DFT results

Ca2N (R-3m), (11-20) surface, 3.6 Å film; DFT (r2SCAN); density of electronic states g(E) within roughly 0.2 eV on either side of the Fermi level 0.346 states/eV per atom